Computed values

Q: What does r²SCAN give for YTi4N4 [I4/m]?
A: The volume per atom is 12 Å^3/atom.

Task: estimate the r²SCAN result for CaPd2Pt3 [P6/mmm].
Answer: volume per atom 18 Å^3/atom